Computed values

monoclinic KRbBi2F8 (space group P2/m)
functional: r2SCAN
remark: doubtful: it includes the strain energy of another functional's geometry
formation energy per atom: -2.75 eV per atom

CoNiGeSi (space group P4mm)
functional: LDA
remark: doubtful: it includes the strain energy of another functional's geometry
formation energy per atom: -0.39 eV per atom